DFT results

Within HSE06@PBE, tungsten molybdenum telluride (WMoTe4) [P-3m1] is found to have a calculated band gap Eg of 1.1 eV. Within PBE0@PBE, GeSi2O6 [C2] is found to have a calculated band gap Eg of 7.1 eV. SiGeO4 [Cmmm] was studied in MS2, where its calculated band gap Eg equals 3.1 eV. Measurements on unstrained NaCl (Fm-3m) find a band gap of 8.6 eV (298 K). sodium chloride (NaCl) (under uniaxial strain of -1% in the [001] direction) was studied in DFT (PBEsol), where its calculated band gap Eg equals 5.0 eV. Mg4SSe2Te [P3m1] was studied in PBE0, where its calculated band gap Eg equals 3.1 eV. sodium lithium aluminum oxide (NaLiAl2O4) [Pc] (+2% (100) biaxial strain, out-of-plane dimension fixed) was studied in HSE06@PBE, where its calculated band gap Eg equals 5.5 eV. Measurements on unstrained SiO2 (hexagonal, P3121) find a band gap of 8.9 eV (direct). Within optB88-vdW, SiO2 [Pccn] (under biaxial strain of +3% in the (100) plane) is found to have a calculated band gap Eg of 5.2 eV. Cd2Zn2Se2TeS [P3m1] was studied in r2SCAN0, where its calculated band gap Eg equals 2.4 eV. Within DFT (PBEsol), silver tantalum niobium oxide (Ag2TaNbO6) [R3] (under biaxial strain of +2.4% in the (11-20) plane) is found to have a calculated band gap Eg of 1.6 eV. Within HSE06@PBE, ZrPtS4 [P2/m] (-1.2% uniaxial strain along [010]) is found to have a calculated band gap Eg of 1.3 eV. Within DFT (PBEsol), a two-dimensional structure of Sb2Te3 is found to have a calculated band gap Eg of 0.6 eV. thallium phosphide (TlP) [Pm-3m] was studied in DFT (r2SCAN), where its calculated band gap Eg equals 0.0 eV.